Simulation summary

a PdCu$_3$ contact to CdSe(10-10) was studied in r²SCAN with HSE06 band edges (remark: this method failed its lab check), where its n-type Schottky barrier equals -0.01 eV and its p-type Schottky barrier equals 1.42 eV. Within r²SCAN+rVV10, Ru(0001) on GeO2(110) (rutile structure) is found to have a vertical distance across the interface of 1.91 Å. a-Ba$_{0.6}$Ta$_{0.4}$O$_{1.6}$ deposited on ML MoSe$_2$ was studied in r2SCAN (remark: a learned potential made the glass; this method failed its lab check), where its dielectric film density equals 5.960 g/cc and its relative permittivity of the insulating film at optical frequencies equals 3.233. Ru(0001) on KCl(110) (rock salt structure) was studied in r²SCAN+rVV10, where its vertical distance across the interface equals 2.70 Å.